{"formula": "gaseous AsBr2", "case": "name: arsenic dibromide", "xc": "B2GP-PLYP-D3(BJ)//ωB97X-D3(BJ)", "remark": "not checked against measurements; a ground state's spin is unsure", "AEA [eV]": 1.84, "vertical detachment energy (VDE) of the anion [eV]": 1.93}
{"formula": "gaseous Al(NEt2)3", "case": "name: tris(diethylamido)aluminium", "xc": "ωB97M-V//ωB97X-D3(BJ)", "remark": "not checked against measurements; the ion is at best metastable", "AEA [eV]": -0.33, "vertical detachment energy (VDE) of the anion [eV]": 0.65}
{"formula": "gaseous dmap", "case": "name: 1-dimethylamino-2-propoxyl radical", "xc": "r2SCAN-D4//ωB97X-D3(BJ)", "remark": "this method's mean absolute error is over its lab check's limit", "AEA [eV]": 1.56}
{"formula": "gaseous CF3CH=CHF", "case": "name: (E)-1,3,3,3-tetrafluoropropene", "xc": "B2GP-PLYP-D3(BJ)//ωB97X-D3(BJ)", "remark": "the ion is at best metastable", "AEA [eV]": -0.39}
{"formula": "gaseous SbH2(SiMe3)", "case": "name: dihydrido(trimethylsilyl)antimony", "xc": "r2SCAN-D4//ωB97X-D3(BJ)", "remark": "not checked against measurements; the ion is at best metastable", "AEA [eV]": -0.33, "vertical detachment energy (VDE) of the anion [eV]": 1.01}
{"formula": "gaseous Ni(CO)3(N2)", "case": "name: tricarbonyl(dinitrogen)nickel", "xc": "r2SCAN-D4//ωB97X-D3(BJ)", "remark": "not checked against measurements", "adiabatic electron affinity (AEA) with the anion as a loose complex of fragments [eV]": 1.07, "VDE of the anion (dissociated into weakly bound fragments) [eV]": 1.54}
{"formula": "gaseous SiF(OtBu)", "case": "name: (tert-butoxo)fluorosilicon", "xc": "ωB97M-V//ωB97X-D3(BJ)", "remark": "not checked against measurements; the ion is at best metastable", "AEA [eV]": -0.18}
{"formula": "gaseous Mo(NH3)", "case": "name: amminemolybdenum", "xc": "r2SCAN-D4//ωB97X-D3(BJ)", "remark": "not checked against measurements; a ground state's spin is unsure; the ion is at best metastable", "AEA [eV]": 0.25}
{"formula": "gaseous CF2CFCF2CF2", "xc": "ωB97M-V//ωB97X-D3(BJ)", "remark": "not checked against measurements", "AEA [eV]": 2.01}
{"formula": "gaseous CF3OH", "case": "name: trifluoromethanol", "xc": "r2SCAN-D4//ωB97X-D3(BJ)", "remark": "not checked against measurements", "adiabatic electron affinity (AEA) with the anion as a loose complex of fragments [eV]": 0.83, "VDE of the anion (dissociated into weakly bound fragments) [eV]": 3.06}
{"formula": "gaseous Nb(SH)4", "case": "name: tetrakis(sulfanyl)niobium", "xc": "r2SCAN-D4//ωB97X-D3(BJ)", "remark": "not checked against measurements; a ground state's spin is unsure", "AEA [eV]": 1.72, "vertical detachment energy (VDE) of the anion [eV]": 2.21}
{"formula": "gaseous OCH3", "case": "name: methoxy radical", "xc": "PBE0-D3(BJ)//ωB97X-D3(BJ)", "remark": "this method's mean absolute error is over its lab check's limit", "AEA [eV]": 1.37}